First-principles data

(001) Zr3Zn4In2 surface (space group C2/m), 14.7 Å film
functional: DFT-LDA
electron work function: 4.39 eV

MgNi6AsP3 (space group Amm2)
functional: DFT-LDA
density of states N(E) averaged over approximately E_F ± 0.4 eV: 0.536 states/eV per atom

HfTiSe4 (space group C2/m)
functional: optPBE-vdW
V/N: 24.7 Å^3/atom

(110) MnNi2Zn surface (space group Fm-3m), 8.0 Å film
functional: r2SCAN+rVV10
magnetization M: 1.21 μ_B/atom

InGa2Al3As6 (space group R3), P substituting for As (site 2 of 4), 1 in 24
functional: DFT-LDA
ΔE_sub: -0.20 eV

Sc6In2N (space group Fm-3m), neutral vacant N site (Vac_N), 36-atom cell
functional: r²SCAN
mean outward NN displacement Δr around the defect: 0.040 angstrom
maximum host-atom displacement: 0.040 angstrom

FrGaP (space group Immm), (100) surface, 5.8 Å film
functional: r²SCAN
surface energy: 0.63 J/m²

Ag2B2SSe3 (space group C2)
functional: HLE17
remark: doubtful
harmonic mean of the directional hole effective masses: 0.965 m0

Be2Zn2Te3Se (space group Pm)
functional: GGA-PBEsol
longitudinal wave velocity of the polycrystalline aggregate: 4.314 km s⁻¹
isotropic aggregate V_S: 2.429 km s⁻¹
elastic Debye temperature θ_D: 280.8 K

(110) MnFe2CoPt2 surface (space group P4mm), 7.4 Å film
functional: GGA-PBEsol
mean distance to the closest neighbouring atom: 2.471 angstrom
film thickness measured between the outermost atomic centers: 5.697 angstrom
shortest interatomic distance d_min: 2.310 angstrom

H2CuSe2O6 (space group P2_1/c), Bi-on-Cu substitution (Bi_Cu), 1 in 4
functional: r²SCAN
remark: not the ground state
ΔE_sub: 0.24 eV

TiTaIn2 (space group P4/mmm)
functional: SevenNet-0 (machine-learned potential)
lowest q = 0 optical phonon frequency ν_opt (minus sign if imaginary): 78.40 cm^-1

CsCd4P3 (space group P4/mmm), neutral vacant P site (Vac_P) (4-fold site), 32-atom cell
functional: r²SCAN
remark: doubtful
net spin magnetisation per cell: 1 Bohr magnetons

(100) La4CoTe2 surface (space group I4/mmm), 12.1 Å film
functional: vdW-DF3-opt1
density of states N(E) averaged over approximately E_F ± 0.2 eV: 1.150 states/eV per atom

Ca2TiRh4As3 (space group P-4m2), neutral Ca interstitial, 30-atom cell
functional: BEEF-vdW
density of states N(E) averaged over approximately E_F ± 0.4 eV: 0.582 states/eV per atom

CdHgTe2, (001) surface slab, about 12 Å thick (on the ordered crystal's own axes), with Se for the outermost Te
functional: HSE
calculated band gap: 1.34 eV

(100) In4GaAs2Sb3 surface (space group I-4m2), 6.7 Å film
functional: r²SCAN
surface energy: 0.51 J/m²

Sc2PbZrO6 (space group Pmn2_1), neutral vacant Pb site (Vac_Pb), 40-atom cell
functional: HSE
calculated widest DOS gap near the Fermi level E_F: 2.889 eV
calculated highest occupied to lowest unoccupied eigenvalue gap: 1.529 eV

(111) L12 MnPd3 surface, 4.4 Å film
functional: PBEsol+SOC
magnetization M: 1.20 μ_B/atom

BaPt2Al2 (space group Cmme), Sn substituting for Al (4-fold site), 1 in 12
functional: MACE-MPA-0 (machine-learned potential)
remark: doubtful
ΔE_sub: 0.34 eV

FrKCl2 (space group R-3m), Rb substituting for K, 1 in 7
functional: r2SCAN+rVV10
ΔE_sub: -0.01 eV

(110) Ti5TaCo4 surface (space group P4/mmm), 6.3 Å film
functional: r²SCAN
remark: doubtful
mean distance to the closest neighbouring atom: 2.514 angstrom
film thickness measured between the outermost atomic centers: 4.360 angstrom
shortest interatomic distance d_min: 2.390 angstrom

(111) L12 VPd3 surface, 6.6 Å film
functional: GGA-PBEsol
remark: doubtful
surface energy: 1.88 J/m²

(11-20) MgYbGa4 surface (space group P-6m2), 4.4 Å film
functional: GGA-PBEsol
calculated band gap: 0.00 eV

antimony oxysulfide (Sb2OS2) (space group Cmc2_1), (100) surface, 5.8 Å film
functional: HISS+SOC
remark: doubtful: the cells may differ in a second way, such as a distortion that only some of them made, so their differences needn't come from the stated change
calculated smallest valence-to-conduction band gap at the same k-point: 1.797 eV

InAlBSb3 (space group Cm), (010) surface, 4.2 Å film
functional: r²SCAN
surface energy: 0.44 J/m²

(010) Rh5Sn surface (space group C2/m), 7.8 Å film
functional: DFT-LDA
density of states N(E) averaged over approximately E_F ± 0.2 eV: 1.677 states/eV per atom

(010) PtPd4Bi surface (space group C2/m), 8.5 Å film
functional: PET-MAD-S 1.6 (machine-learned potential)
surface energy: 1.57 J/m²

Pb4S3Se (space group Pmmn)
functional: PET-OMat-S (machine-learned potential)
remark: without LO-TO splitting
highest phonon wavenumber at q = 0 (without LO–TO splitting): 216 cm^-1

Hf2S3Se (space group P21/m)
functional: rVV10
V/N: 23.6 Å^3/atom

SrV2P4O14 (space group P-1), N-on-O substitution (N_O) (site 5 of 7), 1 in 28
functional: HSE
calculated highest occupied to lowest unoccupied eigenvalue gap: 3.154 eV
net spin magnetisation per cell: 7 Bohr magnetons
largest local magnetic moment (spin contribution): 1.651 Bohr magnetons

(10-11) SrMn2F6 surface (space group P-31m), 7.0 Å film
functional: HISS
remark: doubtful: the result may have an error that comes from the set-up or the analysis
largest local magnetic moment (spin contribution): 4.424 Bohr magnetons